Crystal	System	Theory	Remark	Result
pyridine adsorbed on TiN(111), with a full layer of NH in the places of the next N	coverage 1.08 per nm², intact	RPA@PBEsol//r2SCAN+rVV10	not checked against measurements; an idealized termination	adsorption energy (negative if bound) -0.35 eV
reactant complex of the gas-phase oxidative addition Rh(acac) + HCl → RhH(acac)Cl	triplet; acac: acetylacetonate	ωB97X-D3(BJ)	-	sum of Hirshfeld charges on the atoms of the first reactant -0.11 e; net spin population on the first reactant fragment 1.98
gaseous InH3(CO)	name: carbonyltrihydridoindium	binary-encounter-Bethe (BEB) theory on Hartree-Fock orbitals with an ωB97M-V threshold	not checked against measurements	total ionisation cross section σ_ion for 100 eV electrons 7.81 Å²; total ionisation cross section σ_ion for 200 eV electrons 6.44 Å²; total ionisation cross section σ_ion for 500 eV electrons 3.98 Å²; total ionisation cross section σ_ion for 1000 eV electrons 2.48 Å²
amorphous SiCN:H with a hydrogen content of 39 at.% (simulation cell Si36N22C28H54)	reaction Si-C + NH3 → Si-NH2 + H-C of one molecule with one Si-C bond, at one 1.89 Å bond picked for a low product, with the attacked Si bonded to 1 H, 1 N and 2 C, and the leaving C to 1 H and 3 Si at angles of 90°, 110° and 146° to the bond	r2SCAN+rVV10	this method missed its lab check on reaction energies; the glass is a bond-switching model	E(product) − E(empty glass) − E(free molecule) -1.58 eV